r²SCAN+rVV10 predicts that Ni3UO6 in P-1, triclinic has a density of 7.55 g/cm³ and an energy of cohesion of 5.78 eV/atom.

DFT-PBE predicts that CeMg2ZnIn3 in Fmm2, orthorhombic has a computed band gap of 0.0 eV.

r²SCANh predicts that Na3TaS4 in P-421c has an average volume per atom of 23 Å3/atom.

hybrid DFT (HSE06) gives Ag3SbTe3 in R3c, rhombohedral a computed band gap of 1.0 eV.

DFT (r2SCAN) predicts that Cs2PtSb2 in Cmmm, orthorhombic (remark: the magnetic order is undecided) has a maximum local moment m_max of 0.17 μ_B, a magnetisation μ0M of 0.00 T, a magnitude of the spin polarization at the Fermi level of 0.0 % and a FM stabilisation energy against the most favourable competing order of -3 meV per magnetic atom.

DFT-PBE gives MgCu2Ga in Fm-3m a heat of formation of -0.1 eV/atom.

DFT-PBE predicts that EuCoGe3 in I4mm, tetragonal has a density of 7.70 g/cm³, an E_hull (compound itself excluded from the hull) of -70 meV per atom, an energy of cohesion of 4.14 eV/atom and a DOS at EF of 0.60 per eV per atom.

DFT (r2SCAN) gives RaBa2(O2)3 in I4/mmm (remark: the crystal is unstable) a decomposition energy per O2 released of 1.43 eV per molecule.

hybrid DFT (HSE06) gives Cs2CdI4 in Fd-3m, cubic a computed band gap of 3.6 eV.

DFT (r2SCAN) predicts that Be9Al2P8 in P-4, tetragonal has a computed band gap of 1.1 eV.

r²SCAN+U predicts that CuMn2F6 in Cmc21, orthorhombic has a density of 4.14 g/cm³.

DFT-PBE predicts that Sc2NiGe in Pmn21, orthorhombic has a total magnetic moment per atom of 0.0 μB per atom.